O2 Ru1 (P4₂/mnm), He trapped at a vacancy of Ru, He coordinated by 6 O / PBEsol on rescaled r2SCAN geometries (remark: not checked against measurements; run without spin, though r2SCAN would give the crystal moments) / ZPE-uncorrected E_bind(He_i–vacancy) with attraction taken as positive 1.49 eV / vacancy trap binding energy for the helium interstitial (attraction positive, r2SCAN ZPVE included) 1.53 eV